Simulation summary

rMS-RPBEl gives Ti₅Cr (Cmmm, no. 65) a density of states N(E) averaged over approximately E_F ± 0.2 eV of 1.163 states/eV per atom.
DFT (LDA) gives Au₄Ga₃Bi₃ (P3m1, no. 156) a density of states N(E) averaged over approximately E_F ± 0.2 eV of 0.417 states/eV per atom.
rev-vdW-DF2 gives Hf₂NbSe₂Te₄ (P3m1, no. 156) ((0001) biaxial strain, ε = +1.5%) a density of states N(E) averaged over approximately E_F ± 0.2 eV of 0.426 states/eV per atom, an E(ε) − E(0) of 4.056 meV atom⁻¹ and an average in-plane stress (tensile positive) of 1.548 GPa.
WC predicts that SrNi₃O₄ (Cmmm, no. 65) (in the SrCu₃O₄ lattice) has a density of states N(E) averaged over approximately E_F ± 0.2 eV of 0.703 states/eV per atom, a spin polarisation near the Fermi level of -69.30 % and a largest on-site spin moment of 0.989 Bohr magnetons.
MS0 predicts that ScAgCd₂ (Fm-3m, no. 225) has a density of states N(E) averaged over approximately E_F ± 0.2 eV of 0.409 states/eV per atom and an average Fermi velocity of 6.188 10⁵ m/s.
vdW-DF2 gives La₂FeRhGe₄ (Amm2, no. 38) (remark: doubtful: the average over energy may be far from the value at the Fermi level itself, and can even change the other way) a density of states N(E) averaged over approximately E_F ± 0.2 eV of 0.483 states/eV per atom.
DFT-HSE06 gives Zr₂CoPd₃Ge₃ (Amm2, no. 38) a density of states N(E) averaged over approximately E_F ± 0.2 eV of 0.471 states/eV per atom.
HLE17 gives L10 AuCu (P4/mmm, no. 123) ((100) biaxial strain, ε = -4.5%) a density of states N(E) averaged over approximately E_F ± 0.2 eV of 0.239 states/eV per atom and an average Fermi velocity of 13.23 10⁵ m/s.
DFT-HSE06 predicts that Ti₅Pt₄Au (P4/mmm, no. 123) has a density of states N(E) averaged over approximately E_F ± 0.2 eV of 0.793 states/eV per atom.
WC gives Zr6In2N (P4/mmm) a density of states N(E) averaged over approximately E_F ± 0.2 eV of 1.015 states/eV per atom.
MS-PBEl predicts that TaAl3 (Fm-3m) has a density of states N(E) averaged over approximately E_F ± 0.2 eV of 0.893 states/eV per atom and an average Fermi velocity of 3.741 10⁵ m/s.
BEEF-vdW gives BaSrMnZn₂As₂O₂ (I4mm, no. 107) (+1% biaxial strain in (001), no Poisson relaxation) (remark: doubtful: the average over energy may be far from the value at the Fermi level itself, and can even change the other way) a density of states N(E) averaged over approximately E_F ± 0.2 eV of 0.150 states/eV per atom and a spin polarisation near the Fermi level of -39.21 %.
DFT (LDA) predicts that NiPt₅ (P4/mmm, no. 123) has a density of states N(E) averaged over approximately E_F ± 0.2 eV of 1.786 states/eV per atom, a spin polarisation near the Fermi level of -5.95 %, a largest on-site spin moment of 0.370 Bohr magnetons and an orbital magnetic moment μ_L of the most magnetic species of 0.003 Bohr magnetons.
DFT (LDA) gives elemental sulfur (S) (Pm-3m, no. 221) (under an applied pressure of 1.5 GPa) a density of states N(E) averaged over approximately E_F ± 0.2 eV of 0.460 states/eV per atom.
DFT-PBEsol predicts that MoCrIr6 (P4/mmm) (-1.5% uniaxial strain along [100]) has a density of states N(E) averaged over approximately E_F ± 0.2 eV of 0.649 states/eV per atom, a spin polarisation near the Fermi level of 41.21 %, a largest on-site spin moment of 1.926 Bohr magnetons, an E(ε) − E(0) of 6.335 meV atom⁻¹ and a uniaxial normal stress (compression negative) of -9.785 GPa.
DFT (LDA) predicts that ZnSbAs (P3m1) has a density of states N(E) averaged over approximately E_F ± 0.2 eV of 0.372 states/eV per atom and an average Fermi velocity of 9.463 10⁵ m/s.